Calculated properties

Calculations on a pair made of substitutional aluminum on the indium site and substitutional molybdenum on the indium site in bixbyite In2O3 (charge +2, spin 1/2, on the In site with 6 O at a mean 2.18 Å and the In site with 6 O at a mean 2.19 Å, about C1 symmetry, nucleus: In with 6 O at 2.15 to 2.42 Å, 3.43 Å from the atom with the most spin) with r²SCAN on HSE06 geometries yield a ¹¹⁵In nuclear quadrupole coupling constant of 206 MHz and a net spin within the atom's Voronoi cell of 0.002 electrons.